First-principles data

[PBEsol] TaMoGe2Si2, (100) film, about 8 Å thick (on the ordered crystal's own axes), with Pd for the outermost Ge: mean distance to the closest neighbouring atom = 2.613 Å, thickness between the outermost atoms = 7.008 Å, dNN between a substituted site and the rest of the film = 2.735 Å
[LDA] GaSb, (1 1 0) surface, 8.6 Å film: mean distance to the closest neighbouring atom = 2.614 Å, distance between the top and bottom atomic planes of the slab = 7.009 Å, shortest interatomic distance = 2.602 Å
[PBEsol] TiZrSi2 (Pmc2_1), (0 1 0) surface, 10.3 Å film: mean distance to the closest neighbouring atom = 2.505 Å, distance between the top and bottom atomic planes of the slab = 9.242 Å, shortest interatomic distance = 2.371 Å
[PBEsol] AgCuNiSn (F-43m), (110) surface, 6.5 Å film: mean distance to the closest neighbouring atom = 2.608 Å, distance between the top and bottom atomic planes of the slab = 4.673 Å, shortest interatomic distance = 2.539 Å
[PBEsol] FeCo, (110)-cut slab, about 8 Å thick, with Al for the outermost Fe: mean distance to the closest neighbouring atom = 2.370 Å, thickness between the outermost atoms = 6.120 Å, dNN between a substituted site and the rest of the film = 2.436 Å
[PBEsol] wurtzite CdO (P63mc), (10-10) surface, 15.7 Å film: mean distance to the closest neighbouring atom = 2.146 Å, distance between the top and bottom atomic planes of the slab = 13.64 Å, shortest interatomic distance = 2.077 Å
[LDA] Al2InAs3 (I-4m2), (1 0 0) surface, 6.1 Å film: mean distance to the closest neighbouring atom = 2.475 Å, distance between the top and bottom atomic planes of the slab = 4.697 Å, shortest interatomic distance = 2.435 Å
[PBE] zinc-blende NbN, (1 1 0) surface, 16.8 Å film: mean distance to the closest neighbouring atom = 2.017 Å, distance between the top and bottom atomic planes of the slab = 15.37 Å, shortest interatomic distance = 1.943 Å
[LDA] monoclinic Ga2S3, (0 1 0) surface, 6.3 Å film: mean distance to the closest neighbouring atom = 2.263 Å, distance between the top and bottom atomic planes of the slab = 6.654 Å, shortest interatomic distance = 2.212 Å
[PBEsol] Bi2Mg2Ca (P-3m1), (0001) surface, 22.8 Å film: mean distance to the closest neighbouring atom = 2.959 Å, distance between the top and bottom atomic planes of the slab = 20.34 Å, shortest interatomic distance = 2.811 Å
[PBE] TiZrO4 (Pmc2_1), (1 1 0) surface, 10.8 Å film: mean distance to the closest neighbouring atom = 1.892 Å, distance between the top and bottom atomic planes of the slab = 9.506 Å, shortest interatomic distance = 1.802 Å
[PBEsol] BiNaS2, (11-20)-cut slab, about 8 Å thick ({110} on the underlying cubic axes), with Y for the outermost Bi: mean distance to the closest neighbouring atom = 2.656 Å, thickness between the outermost atoms = 6.265 Å, dNN between a substituted site and the rest of the film = 2.552 Å